First-principles data

According to TASK, Si_Zn near the a-Al2O3/a-InGaZn4O7 interface (2.6 Å into the amorphous InGaZn4O7 from interface 1) (remark: one site in one model; shallow levels aren't counted) has a stable charge across the gap of amorphous InGaZn4O7 of 2 e.
According to HISS, near-interfacial H_i defect in an a-HfO2/a-InGaZn4O7 stack (0.7 Å into the amorphous HfO2 from interface 2, bonded to 1 O at charge +1, bonded to 1 In + 1 Zn at charge -1) (remark: one site in one model; shallow levels aren't counted) has a stable charge across the gap of amorphous InGaZn4O7 of 1 e.